Formula	Space group	System	Functional	Remark	Result
cubic Ir	#225	random distribution of Cu on the Ir sublattice, concentration of 12.0 per 100 host sites	PBEsol	-	Fermi-level DOS per atom 0.95 states/(eV atom)
hexagonal AlSc2	#194	site-exchange disorder, long-range order parameter S = 0.01, with 1 fully ordered and 0 fully disordered	PBEsol	the lattice partly rebuilt itself on relaxing; a cell changed shape, which a film might not allow	Fermi-level DOS per atom 1.2 states/(eV atom); E − E_perfect per atom 0.159 eV/atom
tetragonal SiTa2	#140	isolated 0.29 nm thick (110) slab, 3 atomic planes, both surfaces ending in Ta 0.75 Å above the adjacent Si plane as cut	PBEsol + non-self-consistent spin-orbit coupling on rescaled r2SCAN geometries	the relaxation wasn't fully converged; functionals differ widely on its moments	Fermi-level DOS per atom 1.20 states/(eV atom)
tetragonal NW2	#141	free-standing [001] nanowire (d = 0.48 nm), 12 atoms per unit cell, composition W8N4	r2SCAN	magnetic here, unlike the bulk, perhaps spuriously; functionals differ widely on its moments; another spin state competes	broadened density of states at the Fermi level (EF in the band gap) 0.0459 states/(eV atom)
IrSi	Pnma	free-standing 1.07 nm diameter [001] nanowire, 40 atoms per repeat, as Ir20Si20	PBEsol on rescaled r2SCAN geometries	-	Fermi-level DOS per atom 0.458 states/(eV atom)
cubic NTi	#225	random distribution of F on the N sublattice, 12.0 defects per 100 lattice sites, i.e. 24% of the N sublattice	PBEsol	-	Fermi-level DOS per atom 0.48 states/(eV atom)
MoP	P-6m2	free-standing 3.02 nm thick (0001) film, 19 atomic layers, both faces Mo-terminated, with 5.5 N atoms/nm² adsorbed in an ordered layer on the top face	PBEsol + non-self-consistent spin-orbit coupling on rescaled r2SCAN geometries	-	DOS(EF) normalised by the number of atoms in the conductor 0.491 states/(eV atom)
CoSi2	Fm-3m	randomly placed S atoms on Si sites, 2.9 per 100 lattice sites, or 4% of the Si sites	LDA on PBEsol geometries	-	Fermi-level DOS per atom 0.31 states/(eV atom)
tetragonal Pt2Si	#139	free-standing [100] nanowire (d = 0.77 nm), 12 atoms per unit cell, composition Pt8Si4	r2SCAN	-	Fermi-level DOS per atom 0.798 states/(eV atom)
cubic AlNi	#221	random distribution of Ta on the Al sublattice, defect site fraction 2.8/100 overall, 6% on Al sites, spin-polarized with FM initial guess	r2SCAN on PBEsol geometries	this functional tends to overestimate metals' moments	Fermi-level DOS per atom 0.38 states/(eV atom)
hexagonal CW	#187	isolated 3.06 nm thick (11-20) slab, 21-atomic-layer-thick film	r2SCAN	magnetic here, unlike the bulk, perhaps spuriously; functionals differ widely on its moments	Fermi-level DOS per atom 0.165 states/(eV atom)
cubic OsSi	#221	isolated 0.76 nm thick (111) slab, 9-atomic-layer slab with two Si-terminated surfaces	PBEsol on rescaled r2SCAN geometries	-	Fermi-level DOS per atom 0.429 states/(eV atom)